formula & space group & case & functional & remark & result \\
\hline
a rearranged form of amorphous Ta2O5 with OH, after replacing 0.8 OH per nm² by Br & - & 1.27 nm² cell & r²SCAN+rVV10 & one patch of a glass that a learned potential made; the starting surface has a lower form & mean Bader charge before the modification (surface Ta bonded to 1 Br of the added atoms) 3.09 e; mean Bader charge after the modification (surface Ta bonded to 1 Br of the added atoms) 3.00 e; mean length of the intact back bonds to O before the modification (surface Ta bonded to 1 Br of the added atoms) 1.981 Å; mean length of the intact back bonds to O after the modification (surface Ta bonded to 1 Br of the added atoms) 1.966 Å \\
polar orthorhombic HfO₂ (space group Pca2₁) & - & clamped to the polar phase's (101) plane at +3% biaxial strain, in its own lowest orientation & r²SCAN+rVV10 & not checked against measurements & energy relative to the polar Pca21 film 0.0 meV per formula unit \\
α-cristobalite SiO₂(101) with 4.9 Q³ silanols/nm² & - & C atom (bonded to 2 H and 2 C; one of 3 alike) of intact adsorbed Y(EtCp)3, coverage 0.61 per nm² & HSE06 ΔSCF on r²SCAN+rVV10 geometries & not checked against measurements & core-level C 1s binding-energy shift (relative to C bonded to 2 H and 2 C in gaseous Y(EtCp)3) -0.46 eV \\
a-Ta₃N₅ & - & reaction Ta-N + HCl → Ta-Cl + H-N of one molecule with one Ta-N bond, at one 1.92 Å bond picked for a low transition state, with the attacked Ta bonded to 5 N, and the leaving N to 3 Ta at angles of 104° and 141° to the bond, before the molecule comes & r²SCAN+rVV10 & a learned potential made the glass & Bader charge of the attacked Ta 2.53 e; Bader charge of the leaving N -1.51 e \\
zinc and tungsten co-doped ZrO₂, antipolar orthorhombic phase (Pbca), at 6.25% and 6.25% of cation sites, respectively & - & stress-free, one quasi-random Zr28Zn2W2O64 cell & r²SCAN+rVV10 & - & mean Bader charge of Zn 1.42 e; mean Bader charge of Zr 2.69 e; mean Bader charge of W 3.14 e; mean Bader charge of O -1.32 e \\
a-InGaZnO₄ with 6.9 surface OH sites per nm² & - & band of the bend of OH bonded to Ga (the lower in wavenumber of 2 such; one mode per cell) at the reacting site before the step O-H* + Si(OEt)4 → O-Si(OEt)3* + EtOH, 1.2 nm² cell & rev-vdW-DF2 & such values missed their lab check in r2SCAN+rVV10; one small patch, and a learned potential made the glass & harmonic wavenumber 841 cm-1 \\
amorphous SiO₂ on an amorphous InGaZnO₄ substrate & - & Si atom (bonded to 3 O at 1.56 to 1.59 Å; 4.1 Å from the defect's centre; 0.6 Å into the amorphous SiO2 from the interface) at an O vacancy with added S (charge +6; 2.8 Å into the amorphous InGaZnO4 from the interface) in a stack & PBEsol ΔSCF on HSE06 geometries & atoms' shifts narrowly missed their lab check; one small model of the interface; includes a wider rearrangement of the stack; an unsure alignment; atoms move off their sites; the passivant doesn't stay bonded at the defect; the frozen core made Si's shifts 12% too large in test molecules & core-level Si 2p binding-energy shift (relative to the same atom without the defect) 1.65 eV; initial-state part of the Si 2p shift (relative to the same atom without the defect) 1.65 eV; final-state (screening) part of the Si 2p shift (relative to the same atom without the defect) 0.00 eV \\
Ti substituting on the Si sublattice at the symmetric Σ9 (221)[11̄0] tilt grain boundary in C1 (fluorite) CoSi₂ & - & one solute atom per 1.27 nm² & r²SCAN & not checked against measurements & Rice-Wang change in the work of separation per solute atom (negative if embrittling) (solute left where the cleavage finds it) 1.37 eV; change in the work of separation per area (solute left where the cleavage finds it) 0.17 J/m²; free-surface segregation energy from a substitutional site in bulk CoSi2 (negative if bound) (solute left where the cleavage finds it) 0.10 eV \\
4H-carborundum & - & molybdenum at the silicon position, 4H polytype, charge 0, spin 1, on the quasi-cubic site of Si, about C3v symmetry, nucleus: Mo with 4 C at 2.02 to 2.07 Å, part of the defect and with the most spin & r²SCAN on HSE06 geometries & - & net spin on the atom (in its Voronoi cell) 1.516 electrons \\
ZnO(101̄0) (wurtzite, clean surface) & - & F atom (in F5Mo; bonded to Mo, and to Zn of the surface; F-Mo 2.09 Å, F-surface Zn 1.94 Å) of reacted MoF6 (split into F5MoO (with O from the slab, on Zn) and F (on Zn)), coverage 0.75 per nm² & r²SCAN+rVV10 & other products may be lower & height above the adsorbate-free surface's top heavy atom 1.7 Å \\
Al(C2H5)(acac) adsorbed on Al/Cu-terminated η2-CuAl(001) (axes b < c < a) & - & acac: acetylacetonate & rev-vdW-DF2 & this method missed its lab check & formation energy (against Al(s), CH4(g), H2O(g) and H2(g)) 2.73 eV \\
pre-reaction complex for the gas-phase abstraction reaction Al(CH₃)₃ + CF₃ → Al(CH₂)(CH₃)₂ + CHF₃ & - & doublet & PW6B95-D3(BJ)//ωB97X-D3(BJ) & not checked against measurements & enthalpy at 298 K relative to the separated reactants -13.3 kJ/mol \\
monoclinic ZrO2 & P21/c & C on O's site next to Ge on Zr's site, charge +1, spin 1/2, on the O site with 4 Zr at a mean 2.21 Å, about C1 symmetry, nucleus: Ge with 3 O at 1.78 to 1.81 Å and 1 C at 1.90 Å, part of the defect, 1.9 Å from the atom with the most spin & HSE & this charge is never the stable one & quadrupole coupling eQVzz/h of ⁷³Ge 80.0 MHz; field-gradient asymmetry η 0.22; net spin on the atom (in its Voronoi cell) 0.012 electrons; net s spin on the atom (in its PAW sphere) -0.008 electrons; net d spin on the atom (in its PAW sphere) 0.009 electrons \\
oxygen interstitial close to the amorphous HfO₂/amorphous In₃GaZn₂O₈ interface & - & 5.4 Å into the amorphous In3GaZn2O8 from interface 2, bonded to 2 O at charge +2, bonded to 2 In + 1 Zn at charge -2 & HSE & one site in one model; the defect moves or rebonds away from this site; its depth differs with its charge; this method missed its lab check & isotropic O-17 hyperfine coupling of the atom with the most spin (charge state -1) -27.2 MHz \\
non-crystalline In-Zn oxide of metal composition In:Zn = 1:2 & - & Zn atom (with a share of the trapped electrons; neighbours O at 1.92, 2.03 and 2.09 Å; nearest metal Zn at 2.58 Å; 1.6 Å from the defect) at an O vacancy (charge 0; the missing O was bonded to 3 In and 2 Zn; nearest metals Zn at 1.6 Å, In at 1.9 Å, In at 2.4 Å, Zn at 2.4 Å and In at 2.7 Å) & HSE06 on r²SCAN geometries & such values missed their lab check; a learned potential made the glass; includes a lasting rearrangement of the glass; the sign means little, as η is near 1 & quadrupole coupling C_Q of ⁶⁷Zn -14.3 MHz; field-gradient asymmetry η 0.91 \\
AlSb (aluminium antimonide) & No. 216 & Sb knock-on, bonded to 4 Al, 144-atom cell at 0 K, kicked about 3° off [100], 52° from pointing at a bonded neighbour, on a line that passes 2.0 Å from the Al atom 4.7 Å ahead & r²SCAN molecular dynamics & not checked against measurements & threshold displacement energy (for any lasting damage) 12.5 eV; threshold displacement energy (for a Frenkel pair, not necessarily of the struck atom) 12.5 eV \\
elementary step SiH₂I₂* → SiHI₂* + H* on the Co/Si-terminated CoSi(100) surface precovered by 3.2 Me-amd nm⁻² & - & 1.56 nm² cell, Me-amd: N,N'-dimethylacetamidinate & harmonic transition-state theory on r²SCAN+rVV10//rev-vdW-DF2 & the same calculation in rev-vdW-DF2 missed its lab check on clean surfaces' barriers; the layer rearranges into a lower form than its reference; the layer has a lower arrangement that the search missed; the barrier may be too low, as DFT didn't follow the whole path; the slab's lower magnetic state isn't used & log10 of the backward rate constant in s⁻¹ (300 °C, per site at unit coverages) 0.6 \\
NbSi₂ (niobium disilicide) & No. 180 & H bound to the Si vacancy & RPBE on rescaled r²SCAN geometries & not checked against measurements & log10 of the vacancies per host atom needed to trap half of the H (100 °C) -11.9; log10 of the vacancies per host atom needed to trap half of the H (400 °C) -6.8; log10 of the vacancies per host atom needed to trap half of the H (800 °C) -4.5 \\
GaSb (F-43m) with Ge on 1.56% of the Sb sites (2.7×10²⁰ cm⁻³) & - & periodic array of neutral dopants, at the undoped r2SCAN+rVV10 lattice, no spin-orbit coupling & LAK on r²SCAN geometries & not checked against measurements & band velocity relative to the undoped band's (corrected for the array's band folding, at the Fermi surface) 0.99; spectral weight kept by the unfolded band (at the Fermi surface) 99 %; share of the band on Ge (at the Fermi surface) 1.4 %; share of the band on the replaced atom before doping (at the Fermi surface) 1.2 % \\
TaN (tantalum(III) nitride) & No. 189 & Br bound to the Ta vacancy, the lowest of the inequivalent Ta sites, Br next to 6 N and 1 Ta & RPBE on rescaled r²SCAN geometries & not checked against measurements; the small cell strains the interstitial, raising its energy; includes the vacancy's move to another kind of site & binding energy of interstitial Br to the vacancy (positive if they attract, without zero-point energy) 4.52 eV; binding energy of interstitial Br to the vacancy (positive if they attract, with zero-point energy from r2SCAN) 4.54 eV \\
Ga at the As site near the In₀.₅Ga₀.₅As(110) interface with Al₂O₃ on top & - & 5.1 Å into the In0.5Ga0.5As from interface 1, the upper (110) face of In0.5Ga0.5As against Al2O3, at a site bonded to 2 Ga + 2 In & TASK & one site in one model; the same calculation in HSE06 missed its lab check & effective correlation energy U (charge +1) 0.27 eV; effective correlation energy U (charge 0) 0.42 eV; effective correlation energy U (charge -1) 0.42 eV \\
amorphous phase of In-Ga-Zn-O with 1:1:2 cation stoichiometry & - & O atom (bonded to 3 In and 1 Zn; 3.55 Å from the defect) at an O vacancy with one H 3.7 Å away (charge -1; as H on metal; the missing O was bonded to 2 Ga and 1 Zn; the metals nearest to the vacant site are Zn at 1.4 Å, In at 1.9 Å, Zn at 2.3 Å, Ga at 3.0 Å and Zn at 3.3 Å) & r²SCAN & such values missed their lab check; a learned potential made the glass; metals trap two of the electrons, and in HSE06 such forms are almost never as stable as charge +1 & quadrupole coupling C_Q of ¹⁷O 1.56 MHz; field-gradient asymmetry η 0.88 \\
Si (elemental silicon) & - & gold at a substitutional site next to sulfur at a substitutional site, charge 0, spin 1/2, about Cs symmetry, nucleus: S with 3 Si at 2.31 Å and 1 Au at 2.77 Å, part of the defect, 2.77 Å from the atom with the most spin & PBEsol on HSE06 geometries & the isotropic part lacks core polarization & isotropic ³³S hyperfine coupling a 2.50 MHz; axial ³³S hyperfine coupling b (A∥ = a + 2b) 0.74 MHz \\
reaction AlH3(N(CH3)3)* → AlH3* + N(CH3)3* on Al/Cu-terminated θ-CuAl2(101) & - & - & harmonic transition-state theory on rev-vdW-DF2 & this method missed its lab check on barriers; the barrier may be far too high, as the path may not begin at the reactant's lowest pose; it probably has a faster way to split & log10 of the backward rate constant in s⁻¹ (300 °C, per site at unit coverages) 7.3; log10 of the reaction probability per collision from the gas (300 °C) -0.1 \\
tetragonal (P42/nmc) HfO₂ co-doped with 12.5 at.% Sc and 6.25 at.% Mo (cation basis) & - & stress-free, one quasi-random Hf26Sc4Mo2O64 cell & r²SCAN+rVV10 & not checked against measurements; the tetragonal cell is distorted, and is tetragonal only on average & theoretical band gap (counting any defect levels) 2.57 eV \\
the intermediate in the aqueous cleavage of the Si-O bond of Si(CH3)(OH)2-OSi(OH)3 (a cluster model of a low-k organosilicate) by HO2⁻ (keeping its O-O bond) & - & 3 further explicit waters, etchant at 1 mol/L, associative path; at this point: adduct & ωB97M-V/SMD//B3LYP-D4 & - & Si-O Wiberg bond order (bond to the leaving group) 0.66; intrinsic atomic orbital charge on the central Si 1.78 e; intrinsic atomic orbital charge on the leaving O -1.02 e \\
non-crystalline In-Ga oxide of metal composition In:Ga = 1:2 & - & O atom (bonded to 2 In and 1 Ga; 3.97 Å from the defect) at an O vacancy (charge +2; the missing O was bonded to 1 In and 2 Ga; nearest metals Ga at 2.1 Å, In at 2.1 Å, Ga at 2.2 Å, Ga at 2.6 Å and Ga at 3.4 Å) & r²SCAN & not checked against measurements; a learned potential made the glass; without the cell's charged background, about 0.2 eV higher per unit of positive charge; with the core hole its sign may differ & initial-state O 1s binding-energy shift (relative to its element's mean in the defect-free film) -0.10 eV; initial-state O 1s binding-energy shift (relative to the same atom without the defect) 0.34 eV \\
Nb & Im-3m & free-standing 1.17 nm thick (110) film, 5 atomic layers, with 6.4 F atoms/nm² adsorbed in an ordered layer on the top face, 300 K, current along [001] & RPBE on rescaled r²SCAN geometries & not checked against measurements & ballistic conductance per width (Fermi level shifted by -0.2 eV) 22.8 G₀/nm; ballistic conductance per width (Fermi level shifted by -0.1 eV) 21.3 G₀/nm; ballistic conductance per width (Fermi level shifted by +0.1 eV) 20.2 G₀/nm; ballistic conductance per width (Fermi level shifted by +0.2 eV) 18.8 G₀/nm \\
MgZnSe2 & P-4m2 & Sc on Mg's site, an ordered alloy & HSE & a lower state may be missing; a further charge may be stable; this method missed its lab check & highest stable charge 1 e; lowest stable charge 0.00 e \\
non-crystalline Ga-Zn oxide of metal composition Ga:Zn = 1:5 & - & Zn atom (neighbours O at 1.90, 1.92 and 1.92 Å; nearest metal Zn at 3.12 Å; 2.57 Å from the defect) at an O vacancy (charge +2; the missing O was bonded to 1 Ga and 3 Zn; nearest metals Zn at 2.0 Å, Zn at 2.4 Å, Zn at 2.6 Å, Ga at 2.6 Å and Zn at 3.0 Å) & r²SCAN ΔSCF & not checked against measurements; a learned potential made the glass; without the cell's charged background, about 0.2 eV higher per unit of positive charge & core-level Zn 2p binding-energy shift (relative to its element's mean in the defect-free film) 0.74 eV \\
diamond(111), with one H on each top C atom, after replacing 1.1 H per nm² by F & - & 0.88 nm² cell & r²SCAN+rVV10 & from a provisional projection & mean F-C ICOHP (added F bonded to 1 C) -10.43 eV; mean F-C bond order ICOBI (added F bonded to 1 C) 0.81 \\
third intermediate in the aqueous cleavage of the Si-N bond of Si(NH2)2-NH in the ring Si(NH2)2NH(SiH2NH)3 (a cluster model of silicon nitride) by HF with H3O⁺ & - & 3 further explicit waters, etchant at 1 mol/L, its parts already together, associative path; at this point: adduct & ωB97M-V/SMD//B3LYP-D4 & - & Si-N Wiberg bond order (bond to the leaving group) 0.56; intrinsic atomic orbital charge on the central Si 1.75 e; intrinsic atomic orbital charge on the leaving N -0.98 e; Si-O Wiberg bond order (new bond) 0.78 \\